Computed values

## monoclinic potassium bismuth oxide (KBiO2) [C2/c]
r2SCAN results
total magnetic moment per atom: 0.0 μB/atom